1. SnRbCsI6 [F-43m, No. 216], Te_I center, dopant: Te, 4.17%: PBEsol d_avg (doped site to nearest atom) 2.846 Å, change in average atomic volume -1.038 %
2. SnCs2Br3I3 [Fmm2, No. 42], S_I center (site 2 of 2), dopant: S, 8.33%: PBE d_avg (doped site to nearest atom) 2.456 Å, change in average atomic volume 0.169 %